Ag2CdGeTe4 [I-42m]
functional: HSE06
calculated band gap: 0.5 eV